DFT results

The zinc interstitial in monoclinic Al7BN8 (space group Cm) (an ordered alloy) was studied in HSE06 (remark: a lower state may be missing; the guest may have taken a host atom's site; this method missed its lab check on levels), where its zero-phonon energy for hole capture at a centre of charge +1 equals 2.83 eV, its Franck–Condon shift for hole capture at charge +1 equals 1.36 eV, its mean phonon energy of the q → q + 1 hole-capture transition with q = +1 equals 87 meV, its lower bound to the Huang-Rhys S factor for hole capture at a centre in charge state +1 equals 15.6, its classical NMP hole-capture barrier (initial charge state +1) equals 0.39 eV and its luminescence band maximum for radiative capture of a hole by the defect with charge +1 equals 1.46 eV.